Calculated properties

Ca3AgAu3 [Imm2] by r²SCAN -> interband part of Im ε(ω) at a photon energy of 0.5 eV 38, interband part of Im ε(ω) at a photon energy of 0.75 eV 26, interband part of Im ε(ω) at a photon energy of 1 eV 26, interband part of Im ε(ω) at a photon energy of 1.25 eV 18, interband part of Im ε(ω) at a photon energy of 1.5 eV 19, interband part of Im ε(ω) at a photon energy of 2 eV 12
TiTaMn$_2$ [P4/mmm] by r²SCAN -> interband part of Im ε(ω) at a photon energy of 0.5 eV 28, interband part of Im ε(ω) at a photon energy of 0.75 eV 24, interband part of Im ε(ω) at a photon energy of 1 eV 10, interband part of Im ε(ω) at a photon energy of 1.25 eV 12, interband part of Im ε(ω) at a photon energy of 1.5 eV 17, interband part of Im ε(ω) at a photon energy of 2 eV 26
La$_2$ReOs$_2$B$_5$ [C2] by r²SCAN -> interband part of Im ε(ω) at a photon energy of 3 eV 15, interband part of Im ε(ω) at a photon energy of 5 eV 10
Y2TiPt9 [P4/mmm] by r²SCAN -> interband part of Im ε(ω) at a photon energy of 3 eV 23, interband part of Im ε(ω) at a photon energy of 5 eV 9.8
CaPdGa$_4$ [Pmma] by r²SCAN -> interband part of Im ε(ω) at a photon energy of 0.5 eV 40, interband part of Im ε(ω) at a photon energy of 0.75 eV 27, interband part of Im ε(ω) at a photon energy of 1 eV 33, interband part of Im ε(ω) at a photon energy of 1.25 eV 42, interband part of Im ε(ω) at a photon energy of 1.5 eV 51, interband part of Im ε(ω) at a photon energy of 2 eV 35
CaPd8Cu4 [I4/mmm] by r²SCAN -> interband part of Im ε(ω) at a photon energy of 0.5 eV 64, interband part of Im ε(ω) at a photon energy of 0.75 eV 49, interband part of Im ε(ω) at a photon energy of 1 eV 32, interband part of Im ε(ω) at a photon energy of 1.25 eV 27, interband part of Im ε(ω) at a photon energy of 1.5 eV 24, interband part of Im ε(ω) at a photon energy of 2 eV 19
YbPtSi [Pnma] by r²SCAN -> interband part of Im ε(ω) at a photon energy of 3 eV 9.6, interband part of Im ε(ω) at a photon energy of 5 eV 7.8
Y$_6$Ru$_2$Ga [Immm] by r²SCAN -> interband part of Im ε(ω) at a photon energy of 3 eV 13, interband part of Im ε(ω) at a photon energy of 5 eV 6.1
Ta$_4$CrMn [P4/mmm] by r²SCAN -> interband part of Im ε(ω) at a photon energy of 3 eV 24, interband part of Im ε(ω) at a photon energy of 5 eV 12
YNiGa$_4$ [Cmcm] by r²SCAN -> interband part of Im ε(ω) at a photon energy of 3 eV 18, interband part of Im ε(ω) at a photon energy of 5 eV 7.9
BaAu$_6$Sb$_4$ [P-6] by r²SCAN -> interband part of Im ε(ω) at a photon energy of 0.5 eV 84, interband part of Im ε(ω) at a photon energy of 0.75 eV 46, interband part of Im ε(ω) at a photon energy of 1 eV 45, interband part of Im ε(ω) at a photon energy of 1.25 eV 37, interband part of Im ε(ω) at a photon energy of 1.5 eV 27, interband part of Im ε(ω) at a photon energy of 2 eV 22
ordered In$_{0.6}$Ga$_{0.4}$ [P4/mbm] by r²SCAN -> interband part of Im ε(ω) at a photon energy of 3 eV 6.0, interband part of Im ε(ω) at a photon energy of 5 eV 1.4
NiRhIr$_2$ [C2/m] by r²SCAN -> interband part of Im ε(ω) at a photon energy of 0.5 eV 181, interband part of Im ε(ω) at a photon energy of 0.75 eV 135, interband part of Im ε(ω) at a photon energy of 1 eV 92, interband part of Im ε(ω) at a photon energy of 1.25 eV 66, interband part of Im ε(ω) at a photon energy of 1.5 eV 47, interband part of Im ε(ω) at a photon energy of 2 eV 32
Ba3SrZn4 [P4/mmm] by r²SCAN -> interband part of Im ε(ω) at a photon energy of 3 eV 3.2, interband part of Im ε(ω) at a photon energy of 5 eV 3.0
MgZrP$_2$ [R-3m] by r²SCAN -> interband part of Im ε(ω) at a photon energy of 0.5 eV 0.83, interband part of Im ε(ω) at a photon energy of 0.75 eV 0.32, interband part of Im ε(ω) at a photon energy of 1 eV 1.8, interband part of Im ε(ω) at a photon energy of 1.25 eV 11, interband part of Im ε(ω) at a photon energy of 1.5 eV 29, interband part of Im ε(ω) at a photon energy of 2 eV 14
Cu$_3$PO$_4$ [I-42m] by r²SCAN -> interband part of Im ε(ω) at a photon energy of 0.5 eV 2.1, interband part of Im ε(ω) at a photon energy of 0.75 eV 1.6, interband part of Im ε(ω) at a photon energy of 1 eV 1.3, interband part of Im ε(ω) at a photon energy of 1.25 eV 1.2, interband part of Im ε(ω) at a photon energy of 1.5 eV 1.2, interband part of Im ε(ω) at a photon energy of 2 eV 1.2